Within r²SCAN, the Li_Ga–Al_Ga pair in wurtzite GaN (charge -2, atom: N with 1 Al at 1.82 Å, 2 Ga at 1.88 to 1.89 Å and 1 Li at 2.05 Å, 1.8 Å from the defect) is found to have a net Bader charge on N in the ground state of -1.88 e and a Bader charge difference Δq of N (defective minus pristine crystal) of -0.27 e.